Computed values

UAl2Si (#123) by HSE06 => calculated electronic band gap 0.0 eV
AgAu2Sc2InO6 (#12) by HSE06 => calculated electronic band gap 2.7 eV